K3NaSiCN4 (Cm) by DFT (r2SCAN) (remark: doubtful) => mh* (harmonic average over directions) 3.842 mₑ
hexagonal Zr₂Au₂GaAl (P6̄m2, #187) by DFT (LDA) => DOS near EF (about ±0.2 eV) 0.822 states/eV per atom
Ga3N2As (P3m1) by DFT (r2SCAN) => lowest optical-branch frequency at the BZ center (negative for an imaginary mode) 70.86 cm^-1
rhombohedral CuSCO₃F₃ (R3̄, #148) by rVV10 => ΔHf -1.22 eV/atom
tetragonal HfPbSi₂O₈ (I4̄m2, #119) by DFT-PBEsol => ΘD (elastic) 512.2 K
hexagonal Zr₆NiInGa (P6̄, #174) by hybrid DFT (HSE06) => computed band gap Eg 0.00 eV
Hg2Zn5STe6 (R3m) by DFT (r2SCAN) => ΔHf -0.46 eV/atom
trigonal Ta₂Ti₂CN (P3m1, #156) by SOGGA => ΔHf -0.97 eV/atom
orthorhombic Ag₃Al (Cmmm, #65), constrained to the Zn₃Al lattice by optPBE-vdW (remark: without LO-TO splitting) => highest-frequency Γ mode without LO–TO splitting 265 cm^-1
tetragonal Sr₂GeO₄ (strontium orthogermanate) (I4/mmm, #139), biaxial ε∥ = -1%, (001) plane by DFT (r2SCAN) => strain energy per atom 2.012 meV per atom, mean in-plane stress σ∥ (positive = tensile) -2.540 GPa
monoclinic Ca₂BiSbO₆ (C2/m, #12) by DFT (r2SCAN) => computed band gap Eg 2.79 eV
monoclinic CaClI (C2/m, #12) by G0W0+BSE => lowest direct exciton binding energy 1.035 eV, first bright exciton energy EX 5.901 eV, index of refraction n at a wavelength of 589 nm accounting for electron-hole attraction 1.845
hexagonal Hf₅TiS₆ (P6̄2m, #189), biaxial ε∥ = -1%, (0001) plane by hybrid DFT (HSE06) => DOS near EF (about ±0.4 eV) 0.087 states/eV per atom, strain energy per atom 3.060 meV per atom, mean in-plane stress σ∥ (positive = tensile) -2.956 GPa
WRuAg2 (Cmcm) by PET-MAD-S 1.6 (machine-learned potential) => mean atomic volume 16.2 A^3/atom
monoclinic Na₂Tl₂Se₅S (Cm, #8) by DFT (r2SCAN) (remark: doubtful: it relaxed to a cell whose proportions differ from the given one's by over 8%) => polycrystalline P-wave velocity 2.502 km/s, transverse elastic wave velocity in the polycrystal 1.366 km/s, ΘD (elastic) 147.9 K
cubic ScZn₃ (Fm3̄m, #225) by SevenNet-0 (machine-learned potential) => mean atomic volume 16.3 A^3/atom